{"compound": "TlCdCl₃", "space_group": "Pnma", "method": "r2SCAN+rVV10", "magnetic moment [μB/atom]": 0.00}